DFT results

DFT-r2SCAN run on TaWRu3Co3 (P4mm), +1.5% biaxial strain in the (001) plane, other dimensions held finished: density of states within about 0.2 eV of the Fermi level = 0.824 states/eV per atom, energy relative to the unstrained cell = 11.23 meV/atom, mean in-plane stress, positive in tension = 9.077 GPa
DFT (LDA) run on alpha-NiS finished: density of states within about 0.2 eV of the Fermi level = 0.664 states/eV per atom, mean Fermi velocity = 3.335 10⁵ m/s